Calculated properties

rev-vdW-DF2 predicts that Ru3CdSiGe (space group I4/mmm) has a density of electronic states g(E) within roughly 0.4 eV on either side of the Fermi level of 0.630 states/eV per atom. PET-MAD-S 1.6 (machine-learned potential) gives hexagonal Ti6MoAlC4 (space group #187) a minimum optical phonon frequency ω_min at the Γ point (imaginary modes negative) of -38.36 cm-1. PBEsol predicts that InAlPSb (space group P-4m2) (remark: without LO-TO splitting) has a highest optical phonon frequency at Γ of 371 cm-1. PBEsol predicts that tetragonal LaPt2As2 (space group #139) (remark: without LO-TO splitting) has a highest optical phonon frequency at Γ of 217 cm-1. r2SCAN gives monoclinic Lu4InGaN6 (space group #10) (remark: without LO-TO splitting) a highest optical phonon frequency at Γ of 620 cm-1. PBEsol gives orthorhombic Cs2PdH3Cl (space group #38) a direction-averaged hole mass m_h (harmonic mean) of 1.112 m_e, an isotropic shear modulus μ (Hill approximation) of 7.10 GPa, an isotropic Young's modulus in the Voigt–Reuss–Hill (VRH) scheme of 16.85 GPa, a ν_VRH of 0.187 and an isotropic aggregate V_P of 2.136 km s⁻¹. r2SCAN predicts that monoclinic Cd3InGa2P3Se3 (space group #8) has a direction-averaged hole mass m_h (harmonic mean) of 0.206 m_e, a Γ-point frequency of the computational cell's topmost phonon branch of 346.6 cm-1 and an energy of mixing ΔE_mix (reference states: CdInPSe and CdGaPSe, both in space group R3m) of -2.719 meV atom⁻¹. PBEsol gives tetragonal LaRh2AsP (space group #107) an elastic stiffness c33 of 101.6 GPa, an elastic stiffness c44 of 32.65 GPa, an intraband plasma frequency ω_p (isotropic average) of 4.183 eV, a Drude ħω_p (ab-plane component) of 3.798 eV, a free-carrier plasma energy in the c direction of 4.863 eV and a direction-averaged ρλ of 11.87 10⁻¹⁶ Ω m². vdW-DF-cx predicts that rhombohedral CoNi3Te8 (space group #148) has a density of electronic states g(E) within roughly 0.4 eV on either side of the Fermi level of 0.627 states/eV per atom. PBEsol+SOC predicts that triclinic Co3Pt6Ni2Pd (space group #2) has a net spin moment of 0.7 Bohr magnetons per atom. rev-vdW-DF2 gives triclinic SnHfSiGeO7 (space group #1) (under uniaxial strain of -1.2% in the [001] direction) an energy relative to the unstrained structure of 0.578 meV atom⁻¹ and an axial stress under uniaxial loading (tensile positive) of -1.097 GPa. LDA predicts that GeSi2C3 (space group Cm) (+2% biaxial strain in the (001) plane, other dimensions held) has a calculated VBM–CBM gap of 0.5 eV. optB88-vdW gives cubic AlNbO4 (space group #216) a bulk elastic modulus of 90 GPa. PBEsol predicts that cubic TiVMoRu (space group #216) (with the lattice vectors of TiVMoCo) has an EPC constant λ of 0.379 and an electron MFP at 300 K of 7.936 nm. PBEsol predicts that monoclinic NaIn2I2Cl (space group #15) has a polycrystalline transverse sound velocity of 1.258 km s⁻¹ and a θ_D^el of 132.2 K. HSE12s predicts that monoclinic In8SnPb (space group #12) (biaxial ε_∥ = -0.8%, (010) plane) has a mean atomic volume of 27 Å3/atom.